First-principles data

r2SCAN meta-GGA run on Cu3Zn3Te2O12 (space group No. 199) finished: E_form = -1.15 eV/atom
r2SCAN+rVV10 run on C6H2O2Cl4·3H2O (space group No. 2) finished: E_form = -0.65 eV/atom
r2SCAN meta-GGA run on La2AgAu4Zn3 (space group No. 115) finished: E_form = -0.56 eV/atom
r2SCAN meta-GGA run on SrMn2Pt3 (space group P6/mmm) finished: E_form = -0.73 eV/atom
r2SCAN meta-GGA run on Ni3Al9Si (space group P63/mmc) finished: E_form = -0.31 eV/atom
r2SCAN meta-GGA run on Ba3Au2Zn2P4 (space group No. 164) finished: E_form = -0.91 eV/atom
r2SCAN meta-GGA run on Ti4RhCu (space group No. 123) finished: E_form = -0.38 eV/atom
r2SCAN+rVV10 run on Tl4YAc3S8 (space group No. 166) finished: E_form = -1.71 eV/atom
r2SCAN+rVV10 run on CsHfCl14 (space group No. 1) finished: E_form = -1.06 eV/atom
r2SCAN meta-GGA run on Ta4Mo3 (space group No. 166) finished: E_form = -0.19 eV/atom
r2SCAN+rVV10 run on Sr2AuSb (space group No. 225) finished: E_form = -1.05 eV/atom
r2SCAN+rVV10 run on Fe4Te3Se (space group No. 44) finished: E_form = -0.18 eV/atom
r2SCAN meta-GGA run on Y6Fe2Pd (space group No. 71) finished: E_form = -0.12 eV/atom
r2SCAN meta-GGA run on Pd6GeSb2 (space group No. 189) finished: E_form = -0.46 eV/atom
r2SCAN meta-GGA run on Sc2AgSn (space group Fm-3m) finished: E_form = -0.50 eV/atom
r2SCAN+rVV10 run on Ni(O2)2(SO4)2 (space group No. 2) finished: E_form = -0.86 eV/atom